First-principles data

compound, symmetry, case, theory, remark, result
wurtzite GaN, P63mc, "Cr on Ga's site, charge +1, spin 1, about C3v symmetry, nucleus: Ga with 4 N at 1.93 to 2.00 Å, 3.18 Å from the atom with the most spin, mean of 3 alike", DD-PBE0 on HSE06 geometries, -, quadrupole coupling eQVzz/h of ⁶⁹Ga 17.7 MHz; net spin on the atom (in its Voronoi cell) 0.007 electrons
beta-Ga2O3, -, "N–N complex (N_O–N_O), charge -1, spin 1/2, on the O site with 3 Ga at a mean 1.87 Å and the O site with 3 Ga at a mean 1.87 Å, about C2h symmetry, nucleus: Ga with 1 N at 1.90 Å and 5 O at 1.97 to 2.15 Å, 1.9 Å from the atom with the most spin, mean of 2 alike", HSE06, this charge is never the stable one, quadrupole coupling eQVzz/h of ⁶⁹Ga -35.5 MHz; field-gradient asymmetry η 0.48; net spin on the atom (in its Voronoi cell) -0.001 electrons; net s spin on the atom (in its PAW sphere) -0.004 electrons; net p spin on the atom (in its PAW sphere) -0.003 electrons; net d spin on the atom (in its PAW sphere) 0.003 electrons